First-principles data

We ran r2SCAN meta-GGA on the (01-12) surface of La7YGa8O24 (lanthanum yttrium gallium oxide) (R32) and found that its E_surf is 1.22 J m-2.
We ran r2SCAN meta-GGA on the (10-16) surface of Mn2CoAs3 (P63/mmc) and found that its E_surf is 0.97 J m-2.